β-Si3N4 (P63/m), Mg on Si's site next to Si on N's site, charge 0, spin 1/2, on the N site with 3 Si at a mean 1.73 Å, about Cs symmetry; DD-PBE0 on HSE06 geometries; total spin-up minus spin-down population of the Mg atoms 0.13 electrons; total spin-up minus spin-down population of the N atoms 0.28 electrons; total spin-up minus spin-down population of the Si atoms 0.59 electrons
As dangling bond with two Ga and one Al back bonds near the interface between Al2O3 and As-terminated GaAs(001), 1.0 Å into the GaAs from interface 2, the lower As-terminated (001) face of GaAs against Al2O3, total charge +1, reaction: among the atoms of As-H, a step that breaks As-H and forms As-H and As-As; HSE06 hybrid DFT (remark: one path at one site in one model; not checked against measurements); energy of the initial state relative to the neutral passivated site alone and a hole at the valence edge of GaAs -0.11 eV
SiO2/Si0.5Ge0.5(001) system with the in-plane lattice parameter fixed to that of Si, Si atom (bonded to 1 O at 1.66 Å, 2 Si at 2.36 to 2.61 Å and 1 Ge at 2.40 Å; 1.4 Å from the defect's centre; 0.8 Å into the Si0.5Ge0.5 from the interface) at an O vacancy (charge 0; 0.4 Å into the Si0.5Ge0.5 from the interface) in a stack; r²SCAN ΔSCF on HSE06 geometries (remark: atoms' shifts narrowly missed their lab check; one small model of the interface; the alloy is an ordered stand-in; the frozen core made Si's shifts 12% too large in test molecules); Si 2p CLS vs. the mean BE in the defect-free Si0.5Ge0.5 interior 1.15 eV
ordered Mg0.5Zn0.5O (Pmc21), Re_{Zn}, chemically ordered alloy; HSE06 hybrid DFT (remark: a charge may not be stable); highest stable defect charge state 4 e